At the r²SCAN level, Hg2Rh2Ba3 (C2/m, no. 12) shows a states at the Fermi level per eV per atom of its element (Ba 5d) of 0.70, a states at the Fermi level per eV per atom of its element (Rh 4d) of 0.85 and a states at the Fermi level per eV per atom of its element (Hg 5d) of 0.010. According to r²SCAN, Sn2Ru3Sc (P-3m1, no. 164) has a states at the Fermi level per eV per atom of its element (Sc 3d) of 0.20, a states at the Fermi level per eV per atom of its element (Ru 4d) of 0.38, a states at the Fermi level per eV per atom of its element (Sn 5s) of 0.023 and a states at the Fermi level per eV per atom of its element (Sn 5p) of 0.11. At the r²SCAN level, AlNi9Sc2 (P4/mmm, no. 123) shows a states at the Fermi level per eV per atom of its element (Sc 3d) of 0.18, a states at the Fermi level per eV per atom of its element (Ni 3d) of 0.75 and a states at the Fermi level per eV per atom of its element (Al 3p) of 0.12. According to r2SCAN+U, W3BaO9 (Pmma, no. 51) has a states at the Fermi level per eV per atom of its element (Ba 5d) of 0.007, a states at the Fermi level per eV per atom of its element (W 5d) of 0.34 and a states at the Fermi level per eV per atom of its element (O 2p) of 0.022.